First-principles data

Compound  Space group  System  Theory  Remark  Defect formation energy E^f for a mid-gap Fermi level [eV]
Dy2ZnS4  Pnma  Sm on Dy's site, site 4c at 0.23 0.25 0.49, in the growth that favours it most  r2SCAN with HSE06 band edges  -  0.13
calcite-type MgCO$_{3}$  -  magnesium vacancy (V$_{\mathrm{Mg}}$), growth conditions most conducive to defect formation  r2SCAN with HSE06 band edges  further charges may be stable  0.98
β-KBH$_{4}$  -  potassium self-interstitial (K$_{\mathrm{i}}$), in equilibrium with the host's decomposition products  r2SCAN with HSE06 band edges  further charges may be stable  -0.55
Ag3NbS4  P-43m  Nb on Ag's site, in the growth that favours it most  r2SCAN+rVV10 with HSE06 band edges  -  2.93
Cu4CdZnSn2S8  P-42m  In on Cd's site, in the growth that favours it most  r2SCAN with HSE06 band edges  -  0.12
MgGeN2  Cm  N vacancy, site 2a at 0.44 0 0.8, in equilibrium with the phases into which the crystal would decompose  r2SCAN with HSE06 band edges  further charges may be stable  1.17
celestite (SrSO$_{4}$)  -  thulium-on-strontium substitution (Tm$_{\mathrm{Sr}}$), growth conditions most conducive to defect formation  r2SCAN with HSE06 band edges  -  1.33
TaTlS$_{3}$  Pnma, orthorhombic  sulfur-on-thallium antisite defect (S$_{\mathrm{Tl}}$), growth conditions most conducive to defect formation  r2SCAN with HSE06 band edges  further charges may be stable  0.43